Computed values

r2SCAN+rVV10+SOC run on Zr2CuAs4 in P-4m2, neutral Kr interstitial, 28-atom cell, from the pure elements (remark: doubtful: it includes the strain energy of another functional's geometry) finished: formation energy = 6.34 eV
MACE-MPA-0 (machine-learned potential) run on hexagonal BaGa5 in P6/mmm (remark: without LO-TO splitting) finished: highest zone-center phonon frequency = 145 cm-1
PBEsol run on trigonal Sr3HfV2O9 in P-3m1, neutral Sr-site vacancy (site 1 of 2), 30-atom cell, μi = μi(pure element) finished: formation energy = 5.35 eV
HSE06 run on monoclinic Pb8Se3TeS4 in Pm finished: calculated band gap = 0.79 eV